{"compound": "Ni2MnGeO6", "space_group": "R3", "method": "r²SCAN+U", "volume [Å³ per atom]": 9.4}
{"compound": "ScTiAl6", "space_group": "P4/mmm", "method": "DFT (r2SCAN)", "Bader partial charge averaged over Sc sites [e]": 1.24, "Bader partial charge averaged over Ti sites [e]": 0.90, "Bader partial charge averaged over Al sites [e]": -0.36}
{"compound": "Ba2ZnBiP", "space_group": "P2_1/m", "method": "r²SCAN+rVV10", "electric field gradient (EFG) Vzz at zinc nuclei [×10²¹ V/m²]": 11.5, "η of the EFG at Zn": 0.69, "Zn NQCC (absolute value) [MHz]": 33.8, "highest nuclear quadrupole resonance frequency of zinc [MHz]": 9.41, "electric field gradient (EFG) Vzz at bismuth nuclei [×10²¹ V/m²]": 24.7, "η of the EFG at Bi": 0.97}
{"compound": "CoPt", "space_group": "P4/nmm", "method": "DFT (r2SCAN)", "R at λ = 450 nm [%]": 63, "R at λ = 550 nm [%]": 70, "R at λ = 633 nm [%]": 72, "R at λ = 650 nm [%]": 72}
{"compound": "Ca2TiVO6", "space_group": "C2/m", "method": "r²SCAN+U", "C44 [GPa]": 71.7, "C55 [GPa]": 132, "C66 [GPa]": 72.6, "C15 [GPa]": 2.1, "C25 [GPa]": -16.9, "C35 [GPa]": -10.5}
{"compound": "Sc3IrGa2AlGe2", "space_group": "Amm2", "method": "DFT (r2SCAN)", "shear modulus μ [GPa]": 77.0, "Young's modulus E [GPa]": 189, "Poisson's ratio": 0.22, "D_calc [g cm⁻³]": 6.79, "inverse volume compressibility [GPa]": 114, "universal anisotropy index A^U": 0.15}
{"compound": "ZnSnSi4O10", "space_group": "P4/ncc", "method": "DFT (r2SCAN)", "E_hull [meV/atom]": 98, "crystal binding energy relative to isolated atoms [eV/atom]": 5.79, "D_calc [g cm⁻³]": 3.69, "formation energy per atom including spin-orbit coupling [eV/atom]": -2.553}
{"compound": "Cs4U(SCN)8", "space_group": "P4/n", "method": "r²SCAN+rVV10", "site-projected magnetic moment of U [μB]": 1.71}